First-principles data

* 3C-silicon carbide (space group F-43m), Rh$_\text{Si}$ defect, charge +1, no free-carrier scattering, 1e20 defects/cm³: PBEsol (partly with r2SCAN force constants) + T-matrix and Boltzmann transport (remark: the same calculation in r2SCAN missed its lab check on dopants that give free carriers; the defect's scattering is probably a little low; from a small supercell, whose images affect the defect strongly) ⟨τ$_{ph}$-def⁻¹⟩ at 2 THz 0.89 ns⁻¹, ⟨τ$_{ph}$-def⁻¹⟩ at 3 THz 11 ns⁻¹, ⟨τ$_{ph}$-def⁻¹⟩ at 4 THz 310 ns⁻¹, ⟨τ$_{ph}$-def⁻¹⟩ at 6 THz 80 ns⁻¹, ⟨τ$_{ph}$-def⁻¹⟩ at 8 THz 79 ns⁻¹, ⟨τ$_{ph}$-def⁻¹⟩ at 12 THz 87 ns⁻¹